Crystal; Space group; Method; Computed band gap [eV]
CdNa₂O₂; No. 137; hybrid DFT (HSE06); 2.0
diaspore (AlO(OH)); Pnma; hybrid DFT (HSE06); 7.7
C₃Lu₂N₆; No. 155; r²SCAN+rVV10; 4.0
CsO₆Pb₂Sc; No. 162; hybrid DFT (HSE06); 2.9